HSE run on (001) SrMg2Pt surface (space group Cmcm, orthorhombic), thickness t = 12.2 Å (remark: doubtful: it includes the strain energy of another functional's geometry) finished: specific surface energy = 0.72 J/m2
HSE run on NaMg2AlS4 (space group I-42m), (100) surface, 6.0 Å film finished: specific surface energy = 0.71 J/m2
GGA-PBEsol run on (110) VInF3 surface (space group C2/m, monoclinic), thickness t = 11.1 Å finished: specific surface energy = 0.31 J/m2
HSE run on Ba2AuO2I (space group R-3m), (11-20) surface, 6.5 Å film finished: specific surface energy = 0.41 J/m2
vdW-DF-C09 run on (100) CsRbSb2S4 surface (space group C2, monoclinic), thickness t = 11.8 Å (remark: doubtful: it includes the strain energy of another functional's geometry) finished: specific surface energy = 0.34 J/m2
PET-MAD-S 1.6 (machine-learned potential) run on (010) Ag2TlAsS4 surface (space group I222, orthorhombic), thickness t = 10.1 Å finished: specific surface energy = 0.18 J/m2
SCAN+rVV10 run on (110) BaTiV2O8 surface (space group C2/m, monoclinic), thickness t = 14.1 Å (remark: doubtful: it includes the strain energy of another functional's geometry) finished: specific surface energy = 1.67 J/m2
WC run on (100) NaBeP surface (space group P4/nmm, tetragonal), thickness t = 5.6 Å (remark: doubtful: it includes the strain energy of another functional's geometry) finished: specific surface energy = 0.68 J/m2
optB88-vdW run on Hf4Sb2AsP (space group P-3m1), (11-20) surface, 9.5 Å film (remark: doubtful: it includes the strain energy of another functional's geometry) finished: specific surface energy = 1.63 J/m2
MACE-MPA-0 (machine-learned potential) run on (110) LaSO surface (space group Cmce, orthorhombic), thickness t = 8.0 Å finished: specific surface energy = 0.87 J/m2
r²SCAN run on (110) ordered Ba0.25Sr0.75S surface (space group P4/mmm, tetragonal), thickness t = 6.1 Å finished: specific surface energy = 0.41 J/m2
r²SCAN run on (010) YbH2O2Cl surface (space group P21/m, monoclinic), thickness t = 3.5 Å finished: specific surface energy = 0.36 J/m2
HSE run on (010) Cs2LiSb surface (space group Cmcm, orthorhombic), thickness t = 13.1 Å finished: specific surface energy = 0.42 J/m2
HSE run on Mg3Y3Au2Ga (space group P-62m), (10-10) surface, 19.7 Å film (remark: doubtful: it includes the strain energy of another functional's geometry) finished: specific surface energy = 1.32 J/m2
BEEF-vdW run on PtNi6Zn2 (space group C2/m), (100) surface, 15.1 Å film (remark: doubtful: it includes the strain energy of another functional's geometry) finished: specific surface energy = 1.75 J/m2
GGA-PBEsol run on BaSn2Ge2 (space group I4/mmm), (100) surface, 9.8 Å film finished: specific surface energy = 0.43 J/m2
GGA-PBEsol run on (001) Pd2In surface (space group Pnma, orthorhombic), thickness t = 12.4 Å finished: specific surface energy = 1.43 J/m2
PET-MAD-S 1.6 (machine-learned potential) run on PdAuSnBi (space group P3m1), (11-20) surface, 4.3 Å film finished: specific surface energy = 0.58 J/m2
GGA-PBEsol run on (110) CoNi2B surface (space group Cmcm, orthorhombic), thickness t = 12.9 Å finished: specific surface energy = 2.83 J/m2
HSE run on (110) delta-lithium aluminum oxide surface, thickness t = 9.6 Å finished: specific surface energy = 2.09 J/m2
GGA-PBEsol run on (110) ScAuZnAl surface (space group F-43m, cubic), thickness t = 9.1 Å finished: specific surface energy = 1.23 J/m2
PBEsol+D3(BJ) run on Ga2AlN2P (space group Imm2), (100) surface, 5.1 Å film (remark: doubtful: it includes the strain energy of another functional's geometry) finished: specific surface energy = 1.74 J/m2
r²SCAN+rVV10 run on (001) Ta3Zn2N surface (space group P4132, cubic), thickness t = 6.9 Å finished: specific surface energy = 3.22 J/m2
r²SCAN run on (110) ScZrRuFe surface (space group F-43m, cubic), thickness t = 6.7 Å (remark: doubtful: it includes the strain energy of another functional's geometry) finished: specific surface energy = 1.91 J/m2
HISS run on (100) CaSc2Zn9 surface (space group C2/m, monoclinic), thickness t = 4.3 Å (remark: doubtful: it includes the strain energy of another functional's geometry) finished: specific surface energy = 1.24 J/m2
BLYP run on (100) PdCu3 surface (space group I4/mmm, tetragonal), thickness t = 9.2 Å (remark: doubtful: it includes the strain energy of another functional's geometry) finished: specific surface energy = 1.13 J/m2
SevenNet-0 (machine-learned potential) run on (110) lithium metasilicate surface (space group Cmc21, orthorhombic), thickness t = 9.3 Å finished: specific surface energy = 0.92 J/m2
TM run on (010) BeHgS2 surface (space group Pmn21, orthorhombic), thickness t = 15.3 Å (remark: doubtful: it includes the strain energy of another functional's geometry) finished: specific surface energy = 0.35 J/m2
r²SCAN run on La3Cu2Zn7 (space group C2/m), (100) surface, 13.2 Å film finished: specific surface energy = 0.96 J/m2
PET-OMAD-S (machine-learned potential) run on (100) HfTiZnGa surface (space group I-4m2, tetragonal), thickness t = 6.2 Å finished: specific surface energy = 1.74 J/m2
HSE12 run on (001) CrIr2 surface (space group Cmcm, orthorhombic), thickness t = 8.5 Å (remark: doubtful: it includes the strain energy of another functional's geometry) finished: specific surface energy = 2.94 J/m2
r²SCAN run on (100) iridium diboride surface (space group Pmmn, orthorhombic), thickness t = 7.8 Å finished: specific surface energy = 1.92 J/m2